According to ωB97M-V//ωB97X-D3(BJ), gaseous GaMe2(GeH3) (name: (germyl)dimethylgallium) has a Ga 4p character of the excess-electron orbital in the relaxed anion of 54 %, a Ga 4s character of the excess-electron orbital in the relaxed anion of 15 %, a H 1s character of the excess-electron orbital in the relaxed anion of 10 %, a C 2p character of the excess-electron orbital in the relaxed anion of 5 %, an excess-electron MO fraction outside the free atoms' occupied AO shells (optimized anion) of 10 % and an rms radius of the anion orbital holding the extra electron after geometry relaxation of 2.3 Å.
At the ωB97M-V//ωB97X-D3(BJ) level, gaseous Ga(iPr)2 (name: diisopropylgallium) shows a Ga 4p character of the excess-electron orbital in the relaxed anion of 42 %, a Ga 4s character of the excess-electron orbital in the relaxed anion of 24 %, a C 2p character of the excess-electron orbital in the relaxed anion of 19 %, a H 1s character of the excess-electron orbital in the relaxed anion of 6 %, an excess-electron MO fraction outside the free atoms' occupied AO shells (optimized anion) of 5 % and an rms radius of the anion orbital holding the extra electron after geometry relaxation of 2.2 Å.
At the ωB97M-V//ωB97X-D3(BJ) level, gaseous Ga(SiH3) (name: (silyl)gallium) shows a Ga 4p character of the excess-electron orbital in the relaxed anion of 90 %, a H 1s character of the excess-electron orbital in the relaxed anion of 5 % and an rms radius of the anion orbital holding the extra electron after geometry relaxation of 2.4 Å.
At the ωB97M-V//ωB97X-D3(BJ) level, gaseous GaMe(CF3) (name: methyl(trifluoromethyl)gallium) shows a Ga 4p character of the excess-electron orbital in the relaxed anion of 35 %, a Ga 4s character of the excess-electron orbital in the relaxed anion of 33 %, a C 2p character of the excess-electron orbital in the relaxed anion of 16 %, a C 2s character of the excess-electron orbital in the relaxed anion of 5 %, an excess-electron MO fraction outside the free atoms' occupied AO shells (optimized anion) of 6 % and an rms radius of the anion orbital holding the extra electron after geometry relaxation of 2.0 Å.